DFT results

- amorphous-phase InGaZnO4, O atom (bonded to 1 In, 1 Ga and 2 Zn; 2.67 Å from the defect) at an O vacancy (charge +2; the missing O was bonded to 2 In and 2 Ga; nearest metals Ga at 2.2 Å, In at 2.3 Å, Ga at 2.3 Å, In at 2.7 Å and Zn at 3.0 Å): r²SCAN (remark: not checked against measurements; a learned potential made the glass; includes a lasting rearrangement of the glass; without the cell's charged background, about 0.2 eV higher per unit of positive charge; with the core hole its sign may differ) initial-state O 1s binding-energy shift (relative to its element's mean in the defect-free film) 0.22 eV, initial-state O 1s binding-energy shift (relative to the same atom without the defect) 0.40 eV
- AlEt3 adsorbed on α-cristobalite SiO2(101) with 4.9 single silanols per nm², coverage 0.61 per nm², intact: RPBE-D3//r2SCAN+rVV10 (remark: the same calculation in r2SCAN+rVV10 missed its lab check; counts from the monomer, though the vapour can be largely dimers) adsorption energy (negative if bound) -1.08 eV